DFT results

At the EAM (force field) level, Ni$_3$Al$_4$ (C2/m) shows a bulk modulus B$_0$ of 135 GPa.
According to DFT (PBEsol), Ge$_2$ZrTiO$_8$ (C222) has a static k value of 14.3.
According to r2SCAN meta-GGA, a sheet of Al2GaSe2S has an electron affinity χ of 3.75 eV.
At the HSE06@PBE level, 4H-SnS$_2$ shows a calculated E$_g$ (direct) of 2.208 eV. In experiments on SnS2 (CdI2 type (C6), P-3m1), the smallest direct gap is 2.88 eV (direct transition, optical absorption).
At the WC level, Hf2CN (P4/mmm) shows a V/N of 11.9 Å3/atom.
At the DFT (PBEsol) level, ordered PbTe$_{0.5}$S$_{0.5}$ (R$\bar{3}$m) shows a calculated bandgap of 0.41 eV.
According to DFT-LDA, a neutral vacant phosphorus site (VP) (site 1 of 3) in a sheet of SiP (36-atom cell, Si-rich) (remark: doubtful: it includes the strain energy of another functional's geometry) has an energy of formation of 2.70 eV.
At the DFT (PBE) level, a (010)-oriented slab of BeNi$_3$Al$_2$ (about 12 Å thick ({110} on the underlying cubic axes)) shows a vacuum work function of 4.63 eV.
According to DFT (PBEsol), ordered In$_{1.5}$Al$_{0.5}$O$_3$ (R3) has a bulk modulus B$_0$ of 178 GPa.
At the DFT (PBEsol) level, the (100) surface of HfZrSi2 (Pmn21) (3.8 Å film) shows an average nearest-neighbor distance of 2.555 Å, a slab thickness between the outermost nuclei of 2.119 Å and a closest atom–atom distance of 2.414 Å.
At the DFT (PBE) level, Ge3Si3N8 (R-3m) shows a unit cell dimension a of 5.695 Å, a unit-cell parameter c of 13.94 Å, a ρ$_{calc}$ of 5.268 g/cm^3, an average nearest-neighbor distance of 1.850 Å and a mean nearest-neighbour (NN) distance of silicon for a coordination number of 4 of 1.848 Å.
At the DFT (PBEsol) level, germanium at the phosphorus position (GeP) (site 1 of 4) in Cu$_4$SnP$_{10}$ (R3m) (1 in 20) shows a substitution energy of 1.05 eV.
According to PET-OMAD-S (machine-learned potential), the (100) surface of TaAs (I41md) (6.8 Å film) has a specific surface energy of 2.35 J m⁻².
According to WC, the (100) surface of W2Mo3 (C2/m) (12.9 Å film) has a DOS near E$_F$ (about ±0.2 eV) of 0.751 states/eV per atom.
At the r2SCAN meta-GGA level, magnesium at the aluminum position (MgAl) in ordered In$_{0.25}$Al$_{0.75}$As (P$\bar{4}$3m) (1 in 12) (remark: doubtful: it includes the strain energy of another functional's geometry) shows a substitution energy of 0.73 eV.
According to DFT (PBEsol), GaSc$_2$AlO$_6$ (R3) has a ρ$_{calc}$ of 4.600 g/cm^3, an average nearest-neighbor distance of 1.938 Å, a unit cell dimension a of 5.123 Å, a unit-cell parameter c of 13.47 Å, a mean nearest-neighbour (NN) distance of aluminum for a coordination number of 6 of 1.932 Å and a mean nearest-neighbour (NN) distance of scandium for a coordination number of 6 of 2.118 Å.